formula & space group & system & functional & remark & result \\
\hline
amorphous In-Zn mixed oxide with a molar In-to-Zn ratio of 1:1 & - & O atom (bonded to 1 In and 3 Zn at 1.94 to 2.17 Å), defect-free, quenched sample 4 & r²SCAN & such values missed their lab check; a learned potential made the glass & nuclear quadrupole coupling constant C_Q of ¹⁷O 3.62 MHz; asymmetry η$_{Q}$ of the quadrupole coupling tensor 0.58 \\
HF adsorbed on α-quartz SiO2(0001) with 9.7 geminal silanols per nm² & - & coverage 0.70 per nm², intact & r2SCAN+rVV10 & this method missed its lab check & adsorption energy (negative if bound) -0.58 eV \\
beta-Si3N4 & P63/m & P on Si's site next to interstitial H, net spin 1 μB at charge -1 and 0 μB at charge -2 & r²SCAN & it has rearranged away from the named sites; one charge is never the lowest (negative U); such values missed their lab check & emission FWHM at 0 K for hole capture in charge state -2 0.63 eV \\
cubic Mo & Im$\bar{3}$m & substitutional Ag (Mo site) at the mixed-character 1/2⟨111⟩ dislocation with 71° between line and Burgers vector, Burgers vector 1/2⟨111⟩, line along ⟨111⟩, glide plane (110), one defect per 8.1 Å of line & GGA-PBEsol & - & shortest interatomic distance to Ag in the bulk crystal 2.76 angstrom; Lowdin charge of Ag, bulk 0.55 e \\
amorphous phase of In-Ga-Zn-O with 2:1:2 cation stoichiometry & - & Ga atom (bonded to 4 O; to 5 O without the defect; 2.43 Å from the defect) at an O vacancy holding one H (charge +1; as H on metal; the missing O was bonded to 2 In, 1 Ga and 1 Zn; nearest metals Zn at 1.9 Å, In at 2.2 Å, Ga at 2.4 Å, In at 2.6 Å and Zn at 3.1 Å) & r²SCAN & not checked against measurements; a learned potential made the glass; without the cell's charged background, about 0.2 eV higher per unit of positive charge; with the core hole its sign may differ & initial-state gallium 1s core-electron binding energy minus its mean value in the film without defects 0.01 eV; Ga 1s binding energy shift in the initial-state approximation, relative to the same atom without the defect 0.16 eV \\
hcp Ru(0001) / Ta-terminated rocksalt TaN(111) (7 atomic planes) / hcp Ru(0001) & - & listed from the bottom up, matched at 4:3:4 surface cells, strained by up to 0.3%, each crystal's close-packed rows turned from the last one's by 30° then 30° & LAK + Landauer transport & the same calculation in r2SCAN missed its lab check on sharp joins of pure metals; an idealized interface & resistance–area product (RA) 1.20 fΩ m²; average reflection probability R 66.7 %; G/A (Landauer) 0.5559 ×10¹⁵ S/m² \\
the gas-phase ligand exchange CuCl + Si2H6 → CuH + SiH3SiH2Cl & - & - & transition-state theory with Eckart tunneling on ωB97M-V//ωB97X-D3(BJ) & not checked against measurements & log₁₀ reaction probability per collision (100 °C, high-pressure limit) -6.0; log₁₀ reaction probability per collision (200 °C, high-pressure limit) -5.5; log₁₀ reaction probability per collision (300 °C, high-pressure limit) -5.2; log₁₀ reaction probability per collision (400 °C, high-pressure limit) -4.9 \\
monoclinic ordered Hf$_{0.5}$Zr$_{0.5}$O$_{2}$ & Pc & substitutional Mg on the Hf site, net spin 1 μB at charge +1 and 0 μB at charge 0, in a metastable form at charge 0 & r²SCAN & the same atoms are lower as another defect; such values missed their lab check & effective phonon energy at charge +1, +1/0 configuration coordinate 32 meV; Franck–Condon shift d$_{FC}$ in charge state 0, from the geometry of charge state +1 1.26 eV; S$_{HR}$ in charge state 0, from the geometry of charge state +1 29; effective phonon energy at charge 0, +1/0 configuration coordinate 39 meV; spectral width of the emission at T = 0 K (e⁻ capture, initial q = +1) 0.60 eV \\
the aqueous reaction HF + Si(GeH3)4 → SiF(GeH3)3 + GeH4 & - & undissociated molecules at 1 mol/L in pure water, no explicit solvent & LC-ωPBE-D3(BJ)/SMD//B3LYP-D4 & checked against only a few measurements; the continuum hydrates HF too weakly & Gibbs free energy of reaction at 25 °C -60.0 kJ/mol \\
CuAu-I Ga$_{0.5}$Al$_{0.5}$As & - & substitutional Pt on the Al site, an ordered alloy, with the pure elements as reservoirs & r2SCAN with HSE06 band edges & not checked against measurements & defect formation enthalpy with the Fermi energy at midgap 2.45 eV; stable charge state q at midgap E$_{F}$ -1 e \\
solid Cu2(C6H10)2(C2O4) (C6H10 has SMILES CCC#CCC, C2O4 has SMILES O=C([O-])C(=O)[O-]) & - & molecular crystal, space group P21/c, 2 formula units per primitive cell & r2SCAN-D4//rev-vdW-DF2 & the same calculation in rev-vdW-DF2 missed its lab check on differences between like compounds & static sublimation energy without vibrational contributions 173.9 kJ/mol; solid-to-gas enthalpy change at 298 K 170.1 kJ/mol; dispersion component (D4) of the static energy of sublimation 88.2 kJ/mol \\
wurtzite AlN & - & defect pair of substitutional B on the Al site and a vacant Al site, charge 0, spin 3/2, about C1 symmetry & r2SCAN on HSE06 geometries & - & sum of Al atomic spin populations 0.01 electrons; sum of B atomic spin populations -0.01 electrons; sum of N atomic spin populations 3.00 electrons \\
slab model of the orthorhombic Pca21 ZrO$_{2}$ (001) surface (free-standing, 4 cation layers) & - & polar axis c, with 2 H2O taken up on each face and 1 × (H⁺ taken off on the positive face and H⁺ added on the negative face) per 27 Å² cell & HSE06 on r2SCAN+rVV10 geometries & not checked against measurements & surface formation energy (mean of both faces, relative to the crystal and free H2O at 0 K) -0.11 J m-2; relative energy (references: bulk monoclinic P21/c and free H$_{2}$O, 0 K) 17.4 meV per cation; parent-crystal ΔE vs. bulk monoclinic (P21/c) 62.7 meV per cation \\
a-Al$_{2}$O$_{3}$ with a surface OH coverage of 7.2 per nm² & - & reaction O-[C4H12NSi]* + MoOF4 → O-MoOF3* + [C4H12NSi]F at a full inhibitor layer of bis(dimethylamino)dimethylsilane (bound by SiMe2(NMe2)2 + H* → SiC4H12N* + C2H7N; 1.8 per nm²), 1.11 nm² cell & rev-vdW-DF2//r2SCAN+rVV10 & not checked against measurements; one patch of a glass that a learned potential made; other bonds change too; the slab has a lower form & ΔE$_{r}$ for forming the adsorbed products from the non-interacting reactants -0.82 eV; reaction energy between isolated reactants and isolated products -0.35 eV \\
reaction Si(OH)(NH$_{2}$)$_{2}$(OSiH$_{3}$) + H$_{2}$O → Si(OH)$_{2}$(NH$_{2}$)$_{2}$ + SiH$_{3}$(OH) in aqueous solution & - & undissociated molecules at 1 mol/L in pure water, no explicit solvent & PBE0-D3(BJ)/SMD//B3LYP-D4 & checked against only a few measurements & Gibbs free energy of reaction at 25 °C 7.1 kJ/mol \\
one Li atom on free-standing monolayer 1H-MoTe2 with two Te vacancies, one in each face and as close as they can be & - & - & rev-vdW-DF2 on r2SCAN+rVV10 geometries & the same calculation in r2SCAN+rVV10 missed its lab check & −ΔE$_{ads}$ at the most stable site, relative to the free atom 2.16 eV; energy of the transition state for crossing the sheet, with the free atom as zero -0.52 eV; ΔE at the most stable site, relative to an adatom on the defect-free sheet -0.83 eV; saddle-point energy for permeation through the sheet, relative to an adatom on the pristine sheet 0.80 eV \\